Calculated properties

## surface step RuF5* + H* → RuF4* + HF* on the (0001) face of ruthenium
RPBE//rev-vdW-DF2 results
remark: probably too high; only an estimate, as no saddle converged
reaction barrier referenced to the separately adsorbed reactants: 1.58 eV

## the reaction Mo(acac)* + H* → Mo* + Hacac* on Mo(110), Hacac: acetylacetone (enol), acac: acetylacetonate
RPBE//rev-vdW-DF2 results
remark: the barrier may be far too high, as the path may not begin at the reactant's lowest pose; only an estimate, as no saddle converged
reaction barrier referenced to the separately adsorbed reactants: 1.59 eV